First-principles data

rev-vdW-DF2 predicts that SiMe2(NMe2)2 adsorbed on bare TiN(111), ending in Ti (intact molecule, surface coverage 1.08 nm^-2) (remark: at best metastable, as a reacted form is lower in r2SCAN+rVV10) has a min. d(N–Ti), adsorbate N to surface Ti of 2.37 angstrom.